First-principles data

Formula & Symmetry & Method & Result \\
\hline
Y3Pt4Zn2 & C2/m & r2SCAN meta-GGA & interband contribution to ε2 at 3 eV 13; interband contribution to ε2 at 5 eV 6.1 \\
cubic ScZrIrCu & F-43m, no. 216 & r2SCAN meta-GGA & interband contribution to ε2 at 3 eV 7.8; interband contribution to ε2 at 5 eV 13 \\
Ca2InBi2 & P63/mmc & r2SCAN+rVV10 & interband contribution to ε2 at 0.5 eV 11; interband contribution to ε2 at 0.75 eV 19; interband contribution to ε2 at 1 eV 19; interband contribution to ε2 at 1.25 eV 17; interband contribution to ε2 at 1.5 eV 21; interband contribution to ε2 at 2 eV 15 \\
tetragonal Ba2IrCuN & P4/mmm, no. 123 & r2SCAN+rVV10 & interband contribution to ε2 at 3 eV 9.1; interband contribution to ε2 at 5 eV 3.8 \\
tetragonal Sc2InGe2 & P4/mbm, no. 127 & r2SCAN meta-GGA & interband contribution to ε2 at 0.5 eV 48; interband contribution to ε2 at 0.75 eV 35; interband contribution to ε2 at 1 eV 28; interband contribution to ε2 at 1.25 eV 28; interband contribution to ε2 at 1.5 eV 25; interband contribution to ε2 at 2 eV 27 \\
monoclinic TiPd2CuAu & P2_1/m, no. 11 & r2SCAN meta-GGA & interband contribution to ε2 at 0.5 eV 48; interband contribution to ε2 at 0.75 eV 32; interband contribution to ε2 at 1 eV 25; interband contribution to ε2 at 1.25 eV 34; interband contribution to ε2 at 1.5 eV 33; interband contribution to ε2 at 2 eV 29 \\
orthorhombic PdRuO4 & Cmmm, no. 65 & r2SCAN meta-GGA & interband contribution to ε2 at 3 eV 9.0; interband contribution to ε2 at 5 eV 7.0 \\
TaNb6W & P4/mmm & r2SCAN meta-GGA & interband contribution to ε2 at 3 eV 20; interband contribution to ε2 at 5 eV 24 \\
tetragonal Mg5In2Ga & I4/mmm, no. 139 & r2SCAN meta-GGA & interband contribution to ε2 at 3 eV 6.7; interband contribution to ε2 at 5 eV 1.2 \\
La2CuAu3Ge4 & P-4m2 & r2SCAN meta-GGA & interband contribution to ε2 at 3 eV 13; interband contribution to ε2 at 5 eV 7.2 \\
orthorhombic copper(II) sulfide & Cmcm, no. 63 & r2SCAN meta-GGA & interband contribution to ε2 at 3 eV 5.4; interband contribution to ε2 at 5 eV 8.2 \\
Ca3SbP & Pmma & r2SCAN+rVV10 & interband contribution to ε2 at 0.5 eV 0.18; interband contribution to ε2 at 0.75 eV 0.16; interband contribution to ε2 at 1 eV 0.20; interband contribution to ε2 at 1.25 eV 0.87; interband contribution to ε2 at 1.5 eV 1.8; interband contribution to ε2 at 2 eV 3.5 \\
orthorhombic Sr3Zn3Ga8 & Immm, no. 71 & r2SCAN meta-GGA & interband contribution to ε2 at 0.5 eV 90; interband contribution to ε2 at 0.75 eV 45; interband contribution to ε2 at 1 eV 34; interband contribution to ε2 at 1.25 eV 39; interband contribution to ε2 at 1.5 eV 33; interband contribution to ε2 at 2 eV 29 \\
buckhornite (Pb2BiAuTe2S3) & - & r2SCAN+rVV10 & interband contribution to ε2 at 3 eV 27; interband contribution to ε2 at 5 eV 8.3 \\
Nb4ZnSnC2 & P-6m2 & r2SCAN meta-GGA & interband contribution to ε2 at 3 eV 16; interband contribution to ε2 at 5 eV 11 \\
orthorhombic LaYRh6B4 & Pmmm, no. 47 & r2SCAN meta-GGA & interband contribution to ε2 at 0.5 eV 40; interband contribution to ε2 at 0.75 eV 34; interband contribution to ε2 at 1 eV 26; interband contribution to ε2 at 1.25 eV 28; interband contribution to ε2 at 1.5 eV 26; interband contribution to ε2 at 2 eV 16 \\